orthorhombic Ti2CSi(100) [Pmn21, no. 31], film 4.5 angstroms in thickness by r2SCAN+rVV10 (remark: doubtful: it includes the strain energy of another functional's geometry) → surface formation energy 2.6 J/m2
orthorhombic Nb2AsP(010) [Imm2, no. 44], film 8.5 angstroms in thickness by GGA-PBE (remark: doubtful: it includes the strain energy of another functional's geometry) → surface formation energy 2.5 J/m2
InGaAsSb [P3m1], (11-20) surface, 6.5 Å film by PW91 (remark: doubtful: it includes the strain energy of another functional's geometry) → surface formation energy 0.3 J/m2
trigonal YAl2Ge2(11-20) [P-3m1, no. 164], film 6.4 angstroms in thickness by PET-OMat-S (machine-learned potential) → surface formation energy 0.8 J/m2
orthorhombic TiNiSi(100), film 6.1 angstroms in thickness by r²SCAN (remark: doubtful: it includes the strain energy of another functional's geometry) → surface formation energy 2.8 J/m2
cuprite copper(I) oxide(111), film 5.0 angstroms in thickness by PET-OMAD-S (machine-learned potential) → surface formation energy 0.9 J/m2
trigonal IrPd3(10-10) [P-3m1, no. 164], film 4.7 angstroms in thickness by rVV10 (remark: doubtful: it includes the strain energy of another functional's geometry) → surface formation energy 1.9 J/m2
hexagonal lutetium monosulfide(10-10) [P63/mmc, no. 194], film 9.4 angstroms in thickness by vdW-DF2 (remark: doubtful: it includes the strain energy of another functional's geometry) → surface formation energy 0.8 J/m2
bcc iron(001) [Im-3m, no. 229], film 21.3 angstroms in thickness by GGA-PBE → surface formation energy 2.5 J/m2 [experiment: Fe (Im-3m): mean surface energy = 1.95 J/m²]
c-sodium thiophosphate(001), film 10.4 angstroms in thickness by PET-OMat-S+D3(BJ) (machine-learned potential) → surface formation energy 0.5 J/m2
fcc Ir [Fm-3m], (110) surface, 6.8 Å film by DFT-LDA (remark: doubtful: it includes the strain energy of another functional's geometry) → surface formation energy 3.5 J/m2
orthorhombic HfTiSi4(110) [F222, no. 22], film 6.3 angstroms in thickness by GGA-PBE (remark: doubtful: it includes the strain energy of another functional's geometry) → surface formation energy 2.2 J/m2
hexagonal tungsten carbide(11-20), film 4.4 angstroms in thickness by GGA-PBE → surface formation energy 3.8 J/m2 [experiment: WC (P-6m2): mean surface energy = 2.8 J/m²]
trigonal InAlPAs(11-20) [P3m1, no. 156], film 4.1 angstroms in thickness by PET-OMat-S (machine-learned potential) → surface formation energy 0.5 J/m2
rhombohedral Li2Mg4CoAu(11-20) [R-3m, no. 166], film 9.0 angstroms in thickness by PET-MAD-S 1.6 (machine-learned potential) → surface formation energy 1.0 J/m2
TaReSi4 [C2/m], (110) surface, 9.0 Å film by GGA-PBEsol (remark: doubtful: it includes the strain energy of another functional's geometry) → surface formation energy 2.1 J/m2